Experimentally, Ag3SbS3 (R3c) has an optical gap of 1.93 eV (pyrargite, single crystal, 300 K, absorption edge). DD-RSH-CAM with spin-orbit coupling predicts that pyrargyrite Ag₃SbS₃ [#161] has a calculated VBM–CBM gap of 1.68 eV.
DFT (r2SCAN) predicts that BaIrSi₃ [#107] has an incompressibility of 105 GPa.
DFT (r2SCAN) predicts that NaCuAl₂Te₄ [#82] has a high-frequency dielectric constant ε∞ (r2SCAN) of 6.85.
perturbation theory (r²SCAN) predicts that CsPbSb [#156] (temperature: 600, bands: hse06, carriers: holes, doping: 19) has a high-frequency dielectric constant ε∞ used in the AMSET calculation of 12.0.
DFT (r2SCAN) gives CdZn₂WN₄ [#31] an atomic volume of 13.1 Å³/atom.
DFT (r2SCAN) gives the (011) surface plane of YW₂O₆ [#26] an E_surf of 1.23 J m⁻².
DFT (r2SCAN) gives Fe₄Co₃Ni [#229] an atomic volume of 11.4 Å³/atom.
DFT (r2SCAN) predicts that NaAl₄W₃Re₄O₂₇ [#7] has an optical transmission window width above the lowest-energy plasmon of 1.24 eV, a hyperbolic bandwidth of 0.42 eV, a chroma of 46, a CIELAB a* of 41, a CIELAB b* of -21 and a solar absorptance αs (flat surface) of 46 %.
r²SCAN, Reuss's bound at 300 K predicts that ZnPdO₂ [#131] has a Reuss bulk modulus KR at room temperature (r2SCAN) of 158.0 GPa.
DFT (r2SCAN) predicts that the (110) surface plane of Rb₂HgZn₂GeTe₆ [#15] has an E_surf of 0.23 J m⁻².
DFT (r2SCAN) gives Nb₉AuIn [#107] an atomic volume of 18.3 Å³/atom.
r²SCANh gives TiWO₅ [#2] an atomic volume of 11.1 Å³/atom.
DD-RSH-CAM with spin-orbit coupling predicts that cubic double perovskite Sr₂AlTaO₆ has a calculated Eg^dir − Eg (DD-RSH-CAM) of 0.00 eV.
r²SCAN with the gap of HSE06, with independent particles gives Ca5Ge2N6 [C2/m] a 193 nm k value of the film of 1.18 and a film n at 193 nm of 2.35.
r²SCAN+rVV10 gives KTlGa₂Te₃ [#12] a formation energy of -0.61 eV/atom.
DFT (r2SCAN) gives Ba₃IrO₆ [#12] an atomic volume of 16.8 Å³/atom.
AMSET without the carriers' screening of phonons (r²SCAN's bands fitted to HSE06's, with spin-orbit coupling) predicts that Au₂SbAsTe₂ [#14] (temperature: 600, bands: hse06, carriers: electrons, doping: 19) has an AMSET-predicted Seebeck coefficient α at 600 K for 10¹⁹ cm⁻³ electron doping of -376 uV/K, an AMSET power factor at 600 K and optimal electron doping of 179.7 μW/(cm K²), a peak n-type thermoelectric power factor S²σ at 600 K along the most favorable axis, from AMSET of 263.7 μW/(cm K²), an AMSET peak σS² along the most favourable axis divided by σS² along the least favourable axis at equal n-type doping and 600 K of 2.1 and a ZT at optimal n-type doping (T = 600 K, assumed κL) of 2.91.
DFT (r2SCAN) predicts that AgAlSe₂ [#19] has a modulus of rigidity (G) of 17 GPa and an E-modulus of 46 GPa.
derived from AMSET without the carriers' screening of phonons (r²SCAN's bands fitted to HSE06's, with spin-orbit coupling), and from the phonons' Boltzmann equation (r²SCAN) gives Cu₂HgSiTe₄ [#82] a dimensionless figure of merit at 600 K, optimized over hole concentration, with the phonon thermal conductivity scaled from 300 K of 0.83.
G₀W₀@PBEsol gives AgMnSe₂ [#160] (start: PBEsol) an electron lifetime at 2 eV (G0W0 on PBEsol) of 2.1 fs, an electron IMFP at 2 eV from PBEsol-based G0W0 of 0.6 nm, a hole lifetime at 2 eV (G0W0 on PBEsol) of 4.0 fs, a hole IMFP at 2 eV from PBEsol-based G0W0 of 1.1 nm, an electron IMFP at 5 eV from PBEsol-based G0W0 of 1.2 nm and a ratio of majority-spin to minority-spin electron inelastic mean free paths at 2 eV (G0W0 on PBEsol) of 20.6.
hybrid DFT (HSE06) predicts that MgZnS₂ [#160] has a total magnetic moment per atom of 0.00 μB per atom.
a learned potential, quasi-harmonic to first order, on a structure that the potential relaxed and DFT didn't predicts that Sc2CoCu [Fm-3m] has a coefficient of linear thermal expansion parallel to c at room temperature (machine learning force field) of 10.8 10⁻⁶/K.
hybrid DFT (HSE06) predicts that Na2AlTaO5 [Cc] has a calculated VBM–CBM gap of 4.24 eV.
r²SCAN+U gives BaCr₂VO₆ [#12] an incompressibility of 108 GPa.